DFT results

PBEsol on HSE06 geometries run on HfO2 on Ge(001), Ge dangling bond (backed by three Ge) (charge -1; 0.2 Å into the Ge from the interface; nearest its centre are Ge at 0.0 Å, Ge at 2.5 Å and Ge at 2.5 Å) in a stack (remark: atoms' shifts narrowly missed their lab check; one small model of the interface; includes a wider rearrangement of the stack) finished: defect-induced Hf 4f BE shift without final-state effects (mean of 2 atoms 3.7 Å from the defect center) = 0.12 eV, initial-state O 1s binding energy shift due to the defect, for a single atom 3.7 Å from the defect centre = 0.11 eV, mean initial-state Ge 2p core-level shift (CLS) in binding energy due to the defect for 2 atoms at 4.0 Å from its centre (lower in value of 2 inequivalent sets there) = -0.23 eV, defect-induced Ge 2p core-level binding energy shift (initial-state approximation, single atom at 4.0 Å from the defect centre, higher-valued of 2 groups there) = -0.16 eV, initial-state Ge 2p binding energy shift due to the defect, for a single atom 4.1 Å from the defect centre = -0.14 eV, defect-induced Ge 2p BE shift without final-state effects (mean of 2 atoms 4.2 Å from the defect center) = -0.25 eV
DD-PBE0 on HSE06 geometries run on hafnium zirconium oxide (HfZrO4) (space group Pc, #7), defect pair of a Ga substitutional on Hf and a H interstitial, polar orthorhombic phase, Hf and Zr in alternate (001) planes, charge -1, spin 1/2, about C1 symmetry, nucleus: Hf with 7 O at 2.05 to 2.25 Å, 3.39 Å from the atom with the most spin (remark: this charge is never the stable one) finished: ∫(ρ↑ − ρ↓) dV over the atom's Voronoi cell = 0.003 electrons
RPBE run on Mn in fcc Rh (at the Σ3 (112)[1-10] STGB), 1.41 solute atoms per nm² (remark: the same calculation in r2SCAN missed its lab check; the solute's site lies off the boundary plane) finished: lowest segregation energy E_seg,min with respect to the most stable solute site in bulk Rh (negative if bound) = -0.03 eV
PBEsol on HSE06 geometries run on GaN capped with SiO2 on its polar surfaces, O vacancy (charge +2; 4.1 Å into the amorphous SiO2 from the interface at the N face (000-1) of GaN; nearest its centre are Si at 2.0 Å, Si at 2.1 Å and O at 2.3 Å) in a stack (remark: atoms' shifts narrowly missed their lab check; one small model of the interface) finished: defect-induced Si 2p core-level binding energy shift (initial-state approximation, single atom at 3.5 Å from the defect centre, higher-valued of 2 groups there) = 1.77 eV, initial-state O 1s binding energy shift due to the defect, for a single atom 3.5 Å from the defect centre = 0.62 eV, initial-state Si 2p binding energy shift due to the defect, for a single atom 3.6 Å from the defect centre = 1.79 eV, initial-state O 1s binding energy shift due to the defect, for a single atom 3.6 Å from the defect centre = 0.85 eV